crystal; case; functional; remark; reaction threshold energy from thermochemistry at 0 K [eV]
electron-attachment-induced dissociation of gaseous LaCl3·THF into LaCl2·THF and a free Cl⁻ ion; thf: tetrahydrofuran; B2GP-PLYP-D3(BJ)//ωB97X-D3(BJ); not checked against measurements; 2.14
gas-phase ion-pair formation e⁻ + InMe2(SiCl3) → InMe2⁺ + SiCl3⁻ + e⁻; -; CCSD(T)//ωB97X-D3(BJ); not checked against measurements; 5.78
the gas-phase dissociative ionization e⁻ + Sb(CF3)2 → Sb(CF3)⁺ + CF3 + 2 e⁻; -; CCSD(T)//ωB97X-D3(BJ); not checked against measurements; 11.21
gas-phase ion-pair formation e⁻ + CuCp(CO) → CuCp⁻ + CO⁺ + e⁻; -; CCSD(T)//ωB97X-D3(BJ); "not checked against measurements; a structure keeps a stray imaginary mode"; 15.32